Within a collision-limit estimate on PBE0-D3(BJ), the gas-phase reaction AlCl2(dmp) → AlCl2 + dmp (dmp: 3-dimethylaminopropyl) (remark: not checked against measurements) is found to have an upper bound on log10(k∞/s⁻¹) at 200 °C of -28.3, an upper bound on log10(k∞/s⁻¹) at 300 °C of -19.7 and an upper bound on log10(k∞/s⁻¹) at 400 °C of -13.7.

an isolated pair of neutral Ag and W atoms (lowest electronic state found, spin-unrestricted) was studied in scalar-relativistic r2SCAN, where its expectation value of S² at a separation of 0.9 Å equals 3.78, its expectation value of S² at a separation of 1 Å equals 3.78, its expectation value of S² at a separation of 1.1 Å equals 3.77, its expectation value of S² at a separation of 1.2 Å equals 3.76, its expectation value of S² at a separation of 1.3 Å equals 3.76 and its expectation value of S² at a separation of 1.4 Å equals 8.77.

(cyclopentadienyl)tris(dimethylamido)hafnium adsorbed on a full inhibitor layer of hexanethiol (bound by HexSH → C6H13S* + ½ H2; 6.1 per nm²) on bare Cu(111) slab (slab cell with a surface area of 1.48 nm²) was studied in r2SCAN+rVV10, where its minimum distance between hydrogen atoms of the molecule and hydrogen atoms of the inhibitors equals 2.23 Å, its precursor Hf height relative to the top of the undisturbed layer (highest heavy atom) equals 4.3 Å and its net Bader charge of the adsorbed molecule equals 0.01 e.

Within HSEsol, a Pt-for-Si substitution in quartz (SiO2) (P3221) (most stable geometry for each charge state) (remark: the spin is unsure; the supercell may bias an open shell's anisotropy; not checked against measurements) is found to have a lowest eigenvalue of the elastic dipole tensor in charge state +1, with the Fermi level at the VBM (positive for lattice expansion) of -6.8 eV, a second-largest principal value of the elastic dipole tensor Pij at q = +1 with the Fermi level at the valence band edge (positive sign for expansion) of 0.5 eV and a maximum eigenvalue of the elastic dipole tensor Pij for q = +1 and EF = E_VBM (positive = expansive) of 6.7 eV.